When an O atom (bonded to 2 In and 1 Zn; 3.79 Å from the defect) at two interstitial H from a split H2 (charge 0; as one H on metal and a hydroxyl; the metals nearest to either H are Zn at 1.7 Å, Zn at 1.8 Å, Zn at 2.2 Å, In at 2.6 Å and In at 2.8 Å) in amorphous InGaZnO_x (In/Ga/Zn molar ratio 2/1/3) is calculated with LAK on r2SCAN geometries (remark: such values missed their lab check; a learned potential made the glass; the sign means little, as η is near 1), the quadrupole coupling C_Q of ¹⁷O is 4.27 MHz.
When thermal ALD of Cu on Cu(111) from Cu(hfac)2, then NH3, then H2 (doses: 10 Pa for 2 s then 100 Pa for 10 s then 100 Pa for 10 s, with 5 s purges, hfac: hexafluoroacetylacetonate) is calculated with a mean-field microkinetic model on rev-vdW-DF2 (worse than guessing on published processes) (remark: this model missed its lab check; the precursor already loosens a ligand as it lands; the model has no sink for the precursor's carbon, so any that stays limits growth; no sign that the precursor is stable; the precursor may go on decomposing, so the real window may end far lower; the window has gaps), the highest temperature of the ALD window (scanned from 50 to 400 °C) is 400 °C.
We ran LAK on r2SCAN geometries on a Ga atom (bonded to 4 O at 1.80 to 1.88 Å) (the lower in coupling of 2 such) in amorphous InGaO_x (In/Ga = 1/5) (defect-free, quenched sample 4) (remark: such values missed their lab check; a learned potential made the glass) and found that its quadrupole coupling C_Q of ⁷¹Ga is 14.2 MHz.
When one impact of a neutral 15 eV Ar atom on GaN(0001) with three Cl for every four top Ga atoms (incident along the normal, on a line that passes 1.42 Å from Cl 1.8 Å above the top and 0.16 Å from Ga 0.1 Å below the top, slab at 0 K, depths below the host's highest atom, negative above it) is calculated with r2SCAN molecular dynamics (remark: one trajectory, not a mean), the depth of the projectile (at 46.4 fs) is -2.13 Å, the depth of the projectile (at 63.1 fs) is -1.53 Å, the depth of the projectile (at 127.7 fs) is -2.29 Å, the depth of the projectile (at 150.1 fs) is -2.93 Å, the depth of the projectile (at 169.8 fs) is -3.52 Å and the depth of the projectile (at 209.1 fs) is -4.76 Å.
When the aqueous cleavage of the Si-Si bond of SiH3-SiH3 (a cluster model of silicon) by OH⁻ (1 further explicit water, etchant at 1 mol/L, associative path) is calculated with ωB97M-V/SMD//B3LYP-D4 (remark: this method missed its lab check; with so few waters the barrier may be far off), the gas-phase electronic part of the Gibbs energy barrier at 25 °C is -95.4 kJ/mol, the continuum solvation part of the Gibbs energy barrier at 25 °C is 83.9 kJ/mol, the zero-point part of the Gibbs energy barrier at 25 °C is 7.9 kJ/mol, the thermal enthalpy part of the Gibbs energy barrier at 25 °C is -0.5 kJ/mol and the entropic (-TΔS) part of the Gibbs energy barrier at 25 °C is 39.3 kJ/mol.
We ran HSE06 on a complex of Mg substituting for Hf and W substituting for Hf (MgHf–WHf) in HfZrO4 (hafnium zirconate) in Pc, no. 7 (polar orthorhombic phase, Hf and Zr in alternate (001) planes, charge -2, spin 1, about C1 symmetry) and found that its net spin on all the Hf atoms is 0.02 electrons, its net spin on all the Mg atoms is 0.00 electrons, its net spin on all the O atoms is 0.40 electrons, its net spin on all the W atoms is 1.52 electrons and its net spin on all the Zr atoms is 0.05 electrons.
When the product complex of the gas-phase ligand exchange Ti(CH3)2Cp2 + Zn(C2H5)2 → Ti(C2H5)(CH3)Cp2 + Zn(C2H5)(CH3) (singlet) is calculated with ωB97M-V//ωB97X-D3(BJ) (remark: not checked against measurements), the enthalpy at 298 K relative to the separated reactants is -33.4 kJ/mol.
We ran r2SCAN+rVV10 on wurtzite AlN with Be on 12.5% of the cation sites and Hf on 12.5% of the cation sites (stress-free, one quasi-random Al36Be6Hf6N48 cell, lowest unconstrained path found for polarization reversal in 48 formula units) (remark: not checked against measurements) and found that its switching barrier is 60.5 meV per formula unit.
When the solute element Mn at the (111)-oriented free surface of Rh (elemental rhodium) in Fm-3m, no. 225 (unreconstructed, with the B step (close-packed, with a triangular microfacet), on the vicinal (332) surface with terraces 12.3 Å wide, one Mn per 8.0 Å of step, with Mn in place of a top-layer Rh atom at the step's foot) is calculated with GGA-PBEsol, the magnetic moment of Mn is 3.0 μB.
We ran r2SCAN+rVV10 on layered hexagonal (held flat) AlN with Ca on 16.7% of the cation sites and Zr on 16.7% of the cation sites (clamped to the wurtzite phase's (0001) plane at -1% biaxial strain, one quasi-random Al32Ca8Zr8N48 cell) and found that its effective coordination number of Al is 3.4, its mean bond length of Al is 1.843 Å, its effective coordination number of Ca is 4.4, its mean bond length of Ca is 2.217 Å, its effective coordination number of Zr is 4.1 and its mean bond length of Zr is 2.058 Å.
We ran HSE06 ΔSCF on a Si atom (bonded to 3 O at 1.62 to 1.66 Å and 1 Si at 2.47 Å; 1.3 Å from the defect's centre; 5.6 Å into the amorphous SiO2 from the interface) at an O vacancy (charge 0; 5.6 Å into the amorphous SiO2 from the interface) in a stack of film of SiO2 on (001) Si0.5Ge0.5 fully strained to Si (remark: atoms' shifts narrowly missed their lab check; one small model of the interface; the alloy is an ordered stand-in; the frozen core made Si's shifts 12% too large in test molecules; includes this model's interface dipole) and found that its core-level Si 2p binding-energy shift (relative to the mean line inside the Si0.5Ge0.5 without the defect) is 3.77 eV.
We ran r²SCAN on antipolar orthorhombic Pbca Hf0.5Zr0.5O2 (clamped to the polar phase's (101) plane at +1% biaxial strain, in its own lowest orientation, one quasi-random Hf16Zr16O64 cell) (remark: not checked against measurements) and found that its calculated band gap is 4.44 eV.
When the aqueous cleavage of the Ge-Ge bond of Ge(OH)2-Ge on an edge of a ten-atom cage cut from germanium and capped with H, as on a (100) face (a cluster model of germanium) by HF2⁻ (3 further explicit waters, etchant at 1 mol/L, associative path) is calculated with ωB97M-V/SMD//B3LYP-D4 (remark: this method missed its lab check), the electronic energy of the product complex relative to the separated reactants is -44.1 kJ/mol.
We ran ωB97M-V//r2SCAN+rVV10 on the reaction Ca(Me2amd)2* → Ca vacancy + Ca(Me2amd)2(g) (Me2amd = N,N'-dimethylacetamidinate) at a top Ca atom (originally bonded to 7 F) on CaF2(111) slab (1.52 nm² cell) (remark: not checked against measurements; a state may be metastable) and found that its desorption energy of the etch product is 4.77 eV.
When gaseous Ru(OH)F4 is calculated with ωB97M-V//ωB97X-D3(BJ), the energy of the doublet relative to the quartet is 15.6 kJ/mol.
We ran DD-PBE0 on HSE06 geometries on a complex of C substituting for B and a vacancy on the N sublattice (CB–VN) in c-boron nitride (charge +1, spin 1/2, about C3v symmetry, nucleus: N with 4 B at 1.52 to 1.57 Å, 4.09 Å from the atom with the most spin, mean of 3 alike) and found that its isotropic ¹⁴N hyperfine coupling a is 3.51 MHz, its axial ¹⁴N hyperfine coupling b (A∥ = a + 2b) is 0.93 MHz, its quadrupole coupling eQVzz/h of ¹⁴N is 0.26 MHz and its net spin on the atom (in its Voronoi cell) is 0.015 electrons.
When a Ga atom (with a share of the trapped electrons; neighbours O at 1.87, 1.90 and 1.91 Å; nearest metal Ga at 2.41 Å; 2.29 Å from the defect) at interstitial H (charge -1; as a hydroxyl; nearest metals Ga at 2.3 Å, Zn at 2.5 Å, Ga at 2.7 Å, Zn at 2.8 Å and Ga at 2.9 Å) in amorphous Ga-Zn oxide (Ga:Zn = 2:1) is calculated with r²SCAN (remark: a learned potential made the glass; metals trap two of the electrons), the gain of s electrons in the atom's sphere (relative to the same atom without the defect) is 0.12.
When Fe substituting for C (FeC) in 4H-carborundum (4H polytype, quasi-cubic (k) C site, charge +1, 1 unpaired electron, Fe relaxed off the site, like an interstitial beside a vacancy, no free-carrier scattering, 1e20 defects/cm³, averaged over directions) is calculated with HSE06 (partly with r2SCAN force constants) + T-matrix and Boltzmann transport (remark: the same calculation in r2SCAN missed its lab check on dopants that give free carriers; the defect's scattering is probably a little low; leaves out scattering by the defect's spin or reorientation; may not be converged in the phonon mesh; from a small supercell, whose images affect the defect strongly), the lattice thermal conductivity at 200 K is 255 W/(m K), the lattice thermal conductivity at 400 K is 116 W/(m K) and the lattice thermal conductivity at 600 K is 81.4 W/(m K).
When H interstitial near the Al2O3–Ge(001) interface (0.5 Å into the amorphous Al2O3 from interface 2, the lower (001) face of Ge against Al2O3, bonded to 1 O at charge +1, bonded to 1 O at charge -1) is calculated with HSE06 (remark: one site in one model; the H stays a proton, with its electrons on the stack's own atoms; not converged with the cell's size; this method missed its lab check), the transition level above valence band of Ge (+1/-1) is 0.64 eV, the transition level below conduction band of Ge (+1/-1) is 0.02 eV, the transition level above valence band of amorphous Al2O3 (+1/-1) is 2.90 eV and the transition level below conduction band of amorphous Al2O3 (+1/-1) is 2.54 eV.
We ran r2SCAN+rVV10 on the etch step (*O)(*Si)(*SiF)SiF + F(g) → (*O)(*SiF)SiF2 + *Si• (F• breaking the Si-Si back bond; O inserted in one of its back bonds) on Si(100)-(2×1):F with one F on each dimer atom (1.18 nm² cell) (remark: its electronic state is in doubt) and found that its length of the new Si-F bond in the product is 1.58 Å.
When a gain peak (mostly the rock of CH3 bonded to N; the lower in wavenumber of 2 such) in the infrared difference spectrum (after less before, reacting groups only, field normal to the surface, 20 cm-1 line width) of the step O-SiMe3* + Sn(NMe2)4 → O-Sn(NMe2)3* + SiMe3(NMe2) (earlier: SiMe3(NMe2) binds at O-H and loses NMe2 as HNMe2) on hydroxylated α-cristobalite SiO2(101) (single silanols, 4.9 OH/nm²) (1.6 nm² cell) is calculated with r2SCAN+rVV10 (remark: not checked against measurements; the product may have lower forms), the infrared intensity gained (per cell, as that of one line of the same height) is 23 km/mol.
When the product complex (PC) for the ligand exchange Ti(C2H5)Cl3(g) + Zn(C2H5)2(g) → Ti(C2H5)2Cl2(g) + Zn(C2H5)Cl(g) (singlet) is calculated with ωB97X-D3(BJ), the Zn-Cl distance (bond that the reaction forms) is 2.32 Å and the Zn-Cl Mayer bond order (bond that the reaction forms) is 0.50.
We ran HSE06 on Ag on Si's site in zinc-blende SiGe in F-43m (an ordered alloy, net spin 2 μB at charge +1 and 1 μB at charge 0) (remark: the spin is unsure; such barriers missed their lab check, and real ones can be far lower) and found that its Marcus capture barrier (hole capture at charge 0) is 0.08 eV.
We ran LC-ωPBE-D3(BJ)/SMD//B3LYP-D4 on the aqueous cleavage of the Hf-O bond of Hf(OH)3-OY(OH)2(H2O) (a cluster model of doped or mixed HfO2) by acid hydrolysis with H3O⁺ (3 further explicit waters, etchant at 1 mol/L, hydrolysis) (remark: this method missed its lab check; includes the metal's uptake of water; the metal may hold too few waters; forms with a further bridge, which can be much lower, were left out) and found that its Gibbs energy of the reactant complex relative to the separated reactants (25 °C) is -149.5 kJ/mol.